Simulation summary

AlNbReO<sub>6</sub> [Cmmm] (no spin) was studied in r²SCAN, where its mean atomic volume equals 10.5 Å^3/atom. Lu5CdSc5SiO18 [Pc] was studied in r²SCAN0, where its calculated E<sub>g</sub> equals 5.75 eV. Within r²SCAN, a (112)-oriented surface of Mg<sub>2</sub>RhCuSb<sub>2</sub> [P-4m2] is found to have a workfunction of 4.23 eV. Within r²SCAN with independent particles and r²SCANh's gap, at long wavelengths, PdGe<sub>11</sub>O<sub>24</sub> [C2] (gap: own, wavelength: 589, thickness: 500) is found to have an index of refraction n(λ → ∞) at the independent-particle level of 2.07 and a zero-frequency birefringence at the independent-particle level of 0.060. GaZrTaO<sub>6</sub> [P321] was studied in r²SCAN, where its mean atomic volume equals 11.2 Å^3/atom. CsPt<sub>4</sub>Si<sub>4</sub> [I4/m] was studied in RPBE (remark: on (110)), where its E<sub>pzc</sub> from RPBE equals -1.55 V and its double-layer capacitance (RPBE) equals 11.6 μF/cm². Within r²SCAN, with faces that a learned potential relaxed and DFT didn't, Sc<sub>3</sub>C<sub>2</sub>Cl [P6<sub>3</sub>/mmc] is found to have an E<sub>f</sub> (5 nm NP, from slabs relaxed by MLIP, not DFT) of -1.036 eV per atom. Within r²SCAN, AlRhO<sub>2</sub> [R-3m] is found to have a formation energy of -2.18 eV per atom. Within r²SCAN, a (111)-oriented surface of TaFeRuAl [F-43m] (no spin) (remark: may be polar) is found to have a surface formation energy of 3.58 J/m2. Within vdW-DF3-opt2, Nb<sub>3</sub>Si<sub>2</sub>S<sub>6</sub>F<sub>6</sub> [Cm] is found to have an energy per unit area required to peel a layer from the bulk of 8.3 meV/Å^2. Th<sub>2</sub>N<sub>2</sub>Te [P-3m1] was studied in r²SCAN, where its net magnetization equals 0.00 μB per atom. Ta2BeSi2 [P4/mbm] was studied in r²SCAN, where its mean atomic volume equals 14.3 Å^3/atom.